PBEsol run on Ba2AgPd3Zn4 (C222) (remark: doubtful: the cell and its end members may not have kept one structure) finished: mixing enthalpy with respect to I4/mmm BaAg2Zn2 and I4/mmm BaPd2Zn2 = 9.667 meV atom⁻¹